Within r2SCAN+rVV10, trigonal CrTeS (P3m1, #156) is found to have a formation energy per atom of -0.60 eV/atom. KGdBeF6 (P21/m) was studied in r²SCAN, where its formation energy per atom equals -3.85 eV/atom. Within r²SCAN, Cs2MgZn3F12 (R-3m) is found to have a formation energy per atom of -2.67 eV/atom. Au8Sn (Immm) was studied in r²SCAN, where its formation energy per atom equals 0.01 eV/atom.